Computed values

initially bare Si(100), with buckled dimers (p(2×2)), after adsorbing 6.8 HF per nm², removal of one surface atom as SiF4(g), 1.18 nm² cell
functional: r2SCAN+rVV10
remark: not checked against measurements; a rebuilt layer, which a real surface needn't reach; an upper bound
E_removal (easiest site found, any ligands from the surface): 2.56 eV